First-principles data

| formula | space group | theory | result | observed |
|---|---|---|---|---|
| lithium yttrium germanide Li4Y3Ge4 | Immm, orthorhombic | DFT-r2SCAN | density 4.71 g/cm³; energy above competing phases -5 meV/atom; cohesive energy 3.86 eV/atom; states at Fermi level 0.21 per eV per atom | - |
| LuSeF | Cmcm | r2SCAN+D4 | density 7.43 g/cm³ | - |
| KCa4(BO3)3 | Ama2 | DFT-PBEsol | density 3.19 g/cm³ | - |
| TaNbN2Cl2 | Pmm2, orthorhombic | r2SCAN+rVV10 | density 5.93 g/cm³; energy above competing phases 67 meV/atom; cohesive energy 5.97 eV/atom; states at Fermi level 0.26 per eV per atom | - |
| Ba5Ac2Nb16O40 | P2/m | DFT-r2SCAN | density 6.27 g/cm³; energy above competing phases 41 meV/atom; cohesive energy 6.72 eV/atom; states at Fermi level 0.19 per eV per atom | - |
| thallium(I) tetrafluoroborate (TlBF4) | I41/amd, tetragonal | DFT-r2SCAN | density 4.75 g/cm³; energy above competing phases 39 meV/atom; cohesive energy 4.76 eV/atom | - |
| lithium calcium nickel nitride LiCa2NiN2 | Pmmm, orthorhombic | r2SCAN+rVV10 | density 3.21 g/cm³; energy above competing phases -1 meV/atom; cohesive energy 4.23 eV/atom; states at Fermi level 0.20 per eV per atom | - |
| copper antimonide CuSb2 | Pa-3, cubic | DFT-PBEsol | density 7.88 g/cm³; states at Fermi level 0.44 per eV per atom | - |
| BiSiF6 | C2/m | r2SCAN+rVV10 | density 5.48 g/cm³; cohesive energy 4.54 eV/atom | - |
| Ca-Tl-Pb compound CaTl2Pb | I4/mmm, tetragonal | DFT-PBEsol | density 9.77 g/cm³; states at Fermi level 0.49 per eV per atom | - |
| SnGeTe2 | R3m, rhombohedral | r2SCAN+rVV10 | density 6.27 g/cm³; energy above competing phases 23 meV/atom; cohesive energy 3.28 eV/atom | - |
| barium hexafluoropalladate (BaPdF6) | R-3, rhombohedral | DFT-r2SCAN | density 5.28 g/cm³; energy above competing phases -199 meV/atom; cohesive energy 4.05 eV/atom | - |
| yttrium aluminum actinium oxide YAlAc2O6 | Fm-3m, cubic | DFT-r2SCAN | density 8.19 g/cm³; energy above competing phases 102 meV/atom; cohesive energy 6.75 eV/atom | - |
| LiNbRhGa | F-43m | r2SCAN+rVV10 | density 8.04 g/cm³; cohesive energy 4.88 eV/atom | - |
| Rh-Cd-Sn compound Rh3Cd2Sn | P-3m1, trigonal | DFT-PBEsol | density 11.30 g/cm³; states at Fermi level 0.19 per eV per atom | - |
| K3BAs2 | C2/c, monoclinic | DFT-r2SCAN | density 2.48 g/cm³; energy above competing phases -27 meV/atom; cohesive energy 2.92 eV/atom | density = 2.464 g/cm³ (monoclinic, calculated from X-ray cell) |